| formula | space group | theory | mass density [g/cc] | energy relative to competing phases [meV/atom] | cohesive energy per atom [eV atom⁻¹] |
|---|---|---|---|---|---|
| SrPbFe4O8 | P31m | DFT-r2SCAN | 5.21 | 21 | 5.12 |